Calculated properties

[DFT (PBEsol)] Ir_2 cluster on Si(100)-(2×1) with H on both dimer atoms, one apiece, energetically lowest form found, including reactive binding to the surface (remark: the same calculation in r2SCAN+rVV10 missed its lab check; it reacts with the surface, and a lower structure may well be missing): energy gain per atom on clustering of isolated adatoms (positive if clustering is favorable) = 0.34 eV, formation energy per metal atom (reference: bulk metal) = 1.32 eV, Eb/n relative to isolated gas-phase atoms (positive = bound) = 7.06 eV
[DFT (PBEsol)] Ru(0001)-supported Cu6 cluster, most stable structure located, not reacted with the substrate (remark: the same calculation in r2SCAN+rVV10 missed its lab check): energy gain per atom on clustering of isolated adatoms (positive if clustering is favorable) = 0.32 eV, reaction energy for cluster(N) → cluster(N−1) + isolated adatom, all adsorbed = 0.47 eV, formation energy per metal atom (reference: bulk metal) = 0.13 eV, Eb/n relative to isolated gas-phase atoms (positive = bound) = 3.94 eV, fragmentation energy into adsorbed clusters of 4 and 2 atoms = 0.73 eV, fragmentation energy into adsorbed clusters of 3 and 3 atoms = 0.67 eV